[LAK] AlBNSb (Cm), [010] axis strained uniaxially by -1.5%: near-Fermi-level density of states (DOS, window half-width ≈ 0.2 eV) = 0.239 states/eV per atom
[GGA-PBE] B2 MnPd (Pm-3m) (remark: not the ground state): near-Fermi-level density of states (DOS, window half-width ≈ 0.2 eV) = 0.547 states/eV per atom, avg. Fermi velocity v_F = 6.066 10⁵ m/s, spin polarisation near the Fermi level = -42.74 %, largest on-site spin moment = 3.965 μB; vs experiment: MnPd (CuAuI type, P4/mmm): ordered moment = 4.4 μB (for Mn, 298 K, neutron diffraction)
[r²SCAN] V2Hf2Si3Ge (Pm), +0.8% biaxial strain parallel to (001): near-Fermi-level density of states (DOS, window half-width ≈ 0.2 eV) = 0.511 states/eV per atom, elastic strain energy = 1.636 meV atom⁻¹, average in-plane stress (σ_xx + σ_yy)/2 (tensile > 0) = 2.088 GPa
[AM05] L10 NiFe: near-Fermi-level density of states (DOS, window half-width ≈ 0.2 eV) = 0.639 states/eV per atom, avg. Fermi velocity v_F = 4.497 10⁵ m/s, spin polarisation near the Fermi level = -33.26 %, largest on-site spin moment = 2.515 μB, energy relative to the CsCl-type phase = -159.1 meV atom⁻¹; vs experiment: Fe0.5Ni0.5 (alloy, Fm-3m): ordered moment = 2.6 μB (for Fe, neutron diffraction and magnetometry)
[GGA-PBEsol] AlMn2C2 (Cmmm), keeping the Mn2AlB2 lattice: near-Fermi-level density of states (DOS, window half-width ≈ 0.2 eV) = 0.518 states/eV per atom, spin polarisation near the Fermi level = 18.15 %, largest on-site spin moment = 1.377 μB
[GGA-PBEsol] FeCo (R-3m), initialized in the CuPt-type phase: near-Fermi-level density of states (DOS, window half-width ≈ 0.2 eV) = 1.143 states/eV per atom, avg. Fermi velocity v_F = 2.831 10⁵ m/s, spin polarisation near the Fermi level = -59.49 %, largest on-site spin moment = 2.500 μB; vs experiment: FeCo (Pm-3m): ordered moment = 2.8 μB (for Fe, ordered alloy, approximate, neutron diffraction and magnetization)
[vdW-DF-C09] TaFeLaKO6 (F-43m): near-Fermi-level density of states (DOS, window half-width ≈ 0.2 eV) = 0.243 states/eV per atom, spin polarisation near the Fermi level = 7.50 %, largest on-site spin moment = 3.852 μB
[WC] Ta2HfSi6 (C222): near-Fermi-level density of states (DOS, window half-width ≈ 0.2 eV) = 0.215 states/eV per atom
[revPBE] CoPt2Cu (P2/m): near-Fermi-level density of states (DOS, window half-width ≈ 0.2 eV) = 1.173 states/eV per atom, avg. Fermi velocity v_F = 2.928 10⁵ m/s, spin polarisation near the Fermi level = -67.93 %, largest on-site spin moment = 1.895 μB
[GGA-PBE] ZrTaPtZn (P4mm): near-Fermi-level density of states (DOS, window half-width ≈ 0.2 eV) = 0.910 states/eV per atom, avg. Fermi velocity v_F = 3.827 10⁵ m/s
[GGA-PBE] VNbCN (Pmm2), at a pressure of 4 GPa: near-Fermi-level density of states (DOS, window half-width ≈ 0.2 eV) = 0.701 states/eV per atom, avg. Fermi velocity v_F = 2.762 10⁵ m/s
[GGA-PBE] ordered Al0.5Ga0.5 (P4/mmm), at a pressure of 8 GPa (remark: doubtful): near-Fermi-level density of states (DOS, window half-width ≈ 0.2 eV) = 0.349 states/eV per atom